Calculated properties

1. hexagonal CoP2Ru (space group P63/mmc): r²SCAN density 7.20 g/cm³, energy above competing phases 169 meV/atom, cohesive energy 4.87 eV/atom, states at Fermi level 0.64 per eV per atom
2. inverse spinel Fe2MgO4 (space group P4122): r²SCAN density 4.57 g/cm³, energy above competing phases -25 meV/atom, cohesive energy 5.28 eV/atom; vs experiment: Fe2MgO4 (spinel, Fd-3m): density 4.486 g/cm³ (high-temperature form, X-ray density)
3. orthorhombic Ho3Rh2Si3 (space group Cmcm): r²SCAN density 8.70 g/cm³, energy above competing phases 4 meV/atom, states at Fermi level 0.46 per eV per atom
4. rock-salt ErSb: r²SCAN density 8.31 g/cm³, energy above competing phases -311 meV/atom, states at Fermi level 0.11 per eV per atom